Simulation summary

Formula  System  Functional  Remark  E_des of the etch product [eV]
sixfold-coordinated site on the α-AlF3 (01-12) surface  reaction AlI2* + F* → Al vacancy + AlFI2(g) at a top Al atom (originally bonded to 6 F), 1.92 nm^2 surface supercell  RPBE//r2SCAN+rVV10  not checked against measurements; a state may be metastable  1.75
HfF4(100) with one added HfF4 unit  reaction Hf(Me2amd)2* + 2 F* → HfF2(Me2amd)2(g) (Me2amd = N,N'-dimethylacetamidinate) at the added Hf atom (originally bonded to 6 F), 1.52 nm^2 surface supercell  r2SCAN+rVV10  not checked against measurements  3.37
CuCl(110)  reaction Cu(CNCH3)* + Cl* → Cu vacancy + CuCl(CNCH3)(g) at a top Cu atom (originally bonded to 3 Cl), 1.60 nm² cell  ωB97M-V//r2SCAN+rVV10  not checked against measurements; the whole slab distorted, so it may not be the real surface  1.79
GaF3(01-12) (5-fold-coordinated site)  reaction Ga(NH2)3* → Ga vacancy + Ga(NH2)3(g) at a top Ga atom (originally bonded to 5 F), 2.01 nm^2 surface supercell  rev-vdW-DF2//r2SCAN+rVV10  not checked against measurements  5.35
ZnF2(110) with one added ZnF2 unit  reaction ZnBr2* → ZnBr2(g) at the added Zn atom (originally bonded to 5 F), 1.65 nm^2 surface supercell  RPBE//r2SCAN+rVV10  not checked against measurements  -0.05
MnCl2(10-14)  reaction Mn(NH2)2* → Mn vacancy + Mn(NH2)2(g) at a top Mn atom (originally bonded to 5 Cl), 1.58 nm^2 surface supercell  HSE06-D3(BJ)//r2SCAN+rVV10  not checked against measurements  3.72
ZrF4 in the amorphous phase  reaction ZrH* + 3 F* → Zr vacancy + ZrHF3(g) at a top Zr atom (originally bonded to 6 F), 1.39 nm^2 surface supercell  HSE06-D3(BJ)//r2SCAN+rVV10  not checked against measurements; one site of one small amorphous model  3.03
α-PdCl2 (110) surface  reaction Pd(Me2amd)2* → Pd vacancy + Pd(Me2amd)2(g) (Me2amd = N,N'-dimethylacetamidinate) at a top Pd atom (originally bonded to 4 Cl), 1.55 nm^2 surface supercell  r2SCAN+rVV10  not checked against measurements  3.98
SnF4(001)  reaction Sn(N2H4)* + 4 F* → Sn vacancy + SnF4(N2H4)(g) at a top Sn atom (originally bonded to 6 F), 1.65 nm² cell  r2SCAN+rVV10  not checked against measurements  4.85